beta-Si3N4, substitutional Ti impurity at the Si site (TiSi), in its lowest form at each charge by HSE (remark: the supercell may bias an open shell's anisotropy; a charge isn't stable at this strain; not checked against measurements) => thermodynamic transition level ε(-1/-2) relative to the valence band maximum under -2% biaxial strain in the (001) plane 5.491 eV
monoclinic HfO2, Ti–H defect pair (Ti_Hf–H_i), in its lowest form at each charge by HSE (remark: the pair may not be bound; the supercell may bias an open shell's anisotropy; it may have changed its form; not checked against measurements) => thermodynamic transition level ε(0/-2) relative to the valence band maximum under -2% biaxial strain in the (001) plane 4.464 eV
4H-SiC (P63mc), C on Si's site next to F on C's site, in its lowest form at each charge by HSE (remark: a charge isn't stable at this strain; not checked against measurements) => thermodynamic transition level ε(+1/0) relative to the valence band maximum under -2% biaxial strain in the (001) plane 1.645 eV